Computed values

- C₁₈H₁₅NO₂ (P2₁), at 1.5 GPa: SCC-DFTB+LJ (tight binding) calculated energy gap 3.26 eV
- CdHg2Zn2S5 (R3m): DFT (PBEsol) directionally averaged hole effective mass (harmonic mean) 0.205 m_0
- SrPbF₆ (strontium hexafluoroplumbate) (R-3), on the lattice of BaPbF6: hybrid DFT (HSE06) calculated direct band gap 5.135 eV
- CrMn₂Pt (Fm-3m): PET-OMat-S (machine-learned potential) bulk modulus B 144 GPa
- γ-manganese sulfide, at 2 GPa: hybrid DFT (HSE06) (remark: not the ground state) maximum atom-resolved spin moment 4.500 μB; vs observed: MnS (wurtzite, P63mc) at ambient pressure: ordered moment = 5 μB (for Mn)
- CsNa2Au3Sb2 (R-3m): PET-OMat-S (machine-learned potential) ΔH_f -0.42 eV per atom
- CrSn₂ (P6₂22), +1.5% biaxial strain in the (0001) plane, other dimensions held: DFT (PBEsol) net magnetization 0.85 μB/atom
- MnPd₂Ga (I4/mmm): MACE-MPA-0 (machine-learned potential) bulk modulus B 143 GPa
- C6N6S3 (P21/m): HSE06+D3(BJ) (remark: doubtful) directionally averaged hole effective mass (harmonic mean) 3.009 m_0
- Ta₃NbSn₂S₁₂ (P1): DFT (PBEsol) directionally averaged hole effective mass (harmonic mean) 0.847 m_0
- SnSi4C (Imm2), -2.4% biaxial strain in the (001) plane: PET-OMAD-S (machine-learned potential) V/N 17.9 Å3/atom
- C₄N₅S₃ (P-1), at 6 GPa: r²SCAN+D3(BJ) mean density of states in a window of roughly ±0.4 eV centred on E_F 0.136 states/eV per atom